- YScC$_{3}$N$_{6}$ (Cm, no. 8): GGA-PBEsol mean high-frequency relative permittivity 5.246, polarization-averaged long-wavelength refractive index 2.290
- PtAg$_{3}$, (11$\bar{2}$0) thin film, thickness ≈ 8 Å, indexed as {110} in the underlying cubic cell, Au substituted for the outermost Ag: HSEsol WF 4.89 eV